At the BEEF-vdW on rev-vdW-DF2 geometries level, an ordered monolayer of the thiol C6H6S (R-SH → RS* + H*, R = phenyl, H* on a surface anion) on hexagonal La2O3, clean (0001) surface (remark: this kind of calculation missed its lab check; at one density or more, includes a rearrangement of the surface) shows a packing density with the lowest energy per molecule (out of 2.99, 3.74 and 4.99) of 3.74 molecules/nm².